Calculated properties

## vanadium trialuminide (#139), interstitial C neighboring a missing vanadium atom, D0_22 structure
RPBE + defect scattering theory results
remark: not checked against measurements; only the initial slope, as a whole at.% may add far less; may not be converged with the cell's size; probably only metastable against splitting into two defects
isotropic average of the dilute-limit defect resistivity per at.%: 477 μΩ cm per at.%

## RuAl (Pm-3m), B on Al's site near Al on Ru's site
LAK + defect scattering theory results
remark: not checked against measurements
dρ_0/dc (c → 0): 10.9 μΩ cm per at.%

## Ru (P63/mmc), interstitial N next to a vacancy of Ru
PBEsol + defect scattering theory results
isotropic average of the dilute-limit defect resistivity per at.%: 9.64 μΩ cm per at.%

## Cu2Al3 (#164), interstitial C neighboring a missing Al atom, Al vacancy at Wyckoff 1a
PBEsol + defect scattering theory results
remark: not checked against measurements; only metastable, as the same atoms are lower as a pair
isotropic average of the dilute-limit defect resistivity per at.%: 34.6 μΩ cm per at.%

## cobalt disilicide (#225), interstitial F, displacing one Co atom from its lattice site
LAK + defect scattering theory results
remark: not checked against measurements; less reliable, as a host atom has left its site
dρ_0/dc (c → 0): 28.1 μΩ cm per at.%

## calcium disilicide (#166), defect formed when C substituted on the Ca site rearranges
LAK + defect scattering theory results
remark: not checked against measurements; a host atom left its site as it relaxed
isotropic average of the dilute-limit defect resistivity per at.%: 151 μΩ cm per at.%

## zirconium trialuminide (#139), interstitial O neighboring a missing Al atom, D0_23 phase, vacant Al 4d site
LAK + defect scattering theory results
remark: not checked against measurements
isotropic average of the dilute-limit defect resistivity per at.%: 31.1 μΩ cm per at.%

## Al6Re (#63), interstitial C neighboring a missing Al atom, Al vacancy at the 8g site
RPBE + defect scattering theory results
remark: not checked against measurements; only the initial slope, as a whole at.% may add far less
isotropic average of the dilute-limit defect resistivity per at.%: 84.5 μΩ cm per at.%

## tantalum disilicide (#180), interstitial H neighboring a missing Ta atom
PBEsol + defect scattering theory results
remark: not checked against measurements
isotropic average of the dilute-limit defect resistivity per at.%: 64.6 μΩ cm per at.%

## lithium aluminide (#227), rearranged defect that replaces one Al with N
LAK + defect scattering theory results
remark: not checked against measurements; may not be converged with the cell's size
dρ_0/dc (c → 0): 364 μΩ cm per at.%